With r2SCAN meta-GGA, we obtain for a neutral V_{Ni} center in Pd₃NiS₄ (P4₂/m, #84) (32-atom supercell) an average outward displacement of the defect's nearest neighbors of 0.030 angstrom and a greatest distance moved by any host atom of 0.048 angstrom.

Calculations on a neutral V_{Na} center in CsNaHgS₂ (C2/m, #12) (30-atom supercell) with r2SCAN meta-GGA yield an average outward displacement of the defect's nearest neighbors of 0.153 angstrom and a greatest distance moved by any host atom of 0.251 angstrom.

Calculations on a neutral V_{N} center (site 3 of 3) in K₂FeCuC₆N₆ (P1̄, #2) (32-atom supercell) with DFT (PBEsol) yield an average outward displacement of the defect's nearest neighbors of 0.107 angstrom and a greatest distance moved by any host atom of 0.703 angstrom.

Calculations on a neutral Au vacancy in Ti5Au2Al (I4/mmm) (32-atom cell) with r2SCAN meta-GGA yield an average outward displacement of the defect's nearest neighbors of -0.039 angstrom and a greatest distance moved by any host atom of 0.072 angstrom.

Calculations on a neutral V_{Pd} center (site 4 of 4) in Pd₉CuIn₂ (P4/mmm, #123) (24-atom supercell) with r2SCAN meta-GGA yield an average outward displacement of the defect's nearest neighbors of -0.042 angstrom and a greatest distance moved by any host atom of 0.144 angstrom.

With r2SCAN meta-GGA, we obtain for a neutral Pt_{Hf} center in B33 HfPt (Cmcm, #63) (24-atom supercell) an average outward displacement of the defect's nearest neighbors of 0.021 angstrom and a greatest distance moved by any host atom of 0.155 angstrom.

Calculations on a neutral V_{As} center (site 6 of 7) in Ga₃Al₅As₇Sb (Cm, #8) (32-atom supercell) with r2SCAN meta-GGA yield an average outward displacement of the defect's nearest neighbors of -0.298 angstrom and a greatest distance moved by any host atom of 0.696 angstrom.

With r2SCAN meta-GGA, we obtain for a neutral Cu-on-Co antisite in CuCo2Te4 (I41/amd) (28-atom cell) an average outward displacement of the defect's nearest neighbors of 0.096 angstrom and a greatest distance moved by any host atom of 0.106 angstrom.